First-principles data

Task: estimate the TASK result for CdSnZn2Te4 in I-4.
Answer: theoretical lowest direct band-gap energy E_dir 2.006 eV

Q: What does vdW-DF give for CO2 in P42/mnm?
A: The electron band mass is 1.61 m_e.